ZrSi2 (Cmcm), dissolved Pd, rich limits set by the pure elements or spontaneous vacancies, ignoring other compounds
functional: DFT (r2SCAN)
remark: this method missed its lab check
Q (V_Zr mechanism, equilibrium, Zr-rich, from the most stable site): 10.35 eV
equilibrium E$_a$ for Si-vacancy-assisted diffusion from the ground-state site, Zr-rich: 1.68 eV
equilibrium E$_a$ for Zr-vacancy-assisted diffusion from the ground-state site, Si-rich: 6.39 eV
Q (V_Si mechanism, equilibrium, Si-rich, from the most stable site): 2.47 eV

cubic ZrC (Fm$\bar{3}$m, no. 225), Ir solute, rich limits set by the pure elements or spontaneous vacancies, ignoring other compounds
functional: optB86b-vdW on r2SCAN geometries
remark: the same calculation in r2SCAN missed its lab check; this route is in doubt
Q (V_Zr mechanism, equilibrium, Zr-rich, from the most stable site): 10.86 eV
equilibrium E$_a$ for Zr-vacancy-assisted diffusion from the ground-state site, C-rich: 9.67 eV

hexagonal ZrB$_2$ (P6/mmm, no. 191), Mg solute, rich limits set by the pure elements or spontaneous vacancies, ignoring other compounds
functional: PBEsol on r2SCAN geometries
remark: the same calculation in r2SCAN missed its lab check; may not be converged with the cell's size; this route is in doubt
Q (V_Zr mechanism, equilibrium, Zr-rich, from the most stable site): 11.38 eV
equilibrium E$_a$ for Zr-vacancy-assisted diffusion from the ground-state site, B-rich: 8.14 eV